Ti2WAl (space group P4/mmm), Ga substituting for Al, 1 in 8 | optB86b-vdW (remark: doubtful: it includes the strain energy of another functional's geometry) | substitution energy E_sub: -0.20 eV
MgCdZn2Te4 (space group Amm2, #38), Al substitutional on Zn, 1 of 8 replaced | r2SCAN+SOC (remark: doubtful: it includes the strain energy of another functional's geometry) | substitution energy E_sub: 1.30 eV